r2SCAN run on AlIrSc(011) surface (No. 63) finished: surface energy = 1.68 J/m2